Computed values

[r2SCAN] (213) MnCuS2 surface [#122]: specific surface energy = 0.62 J/m2
[r²SCAN+rVV10] (100) dimagnesium silicate surface [#227]: specific surface energy = 1.85 J/m2
[r2SCAN] (110) Pa3Ge surface [#121]: specific surface energy = 1.35 J/m2
[r²SCAN+rVV10] (001) GaAg11GdAs3Se16 surface [#8]: specific surface energy = 0.39 J/m2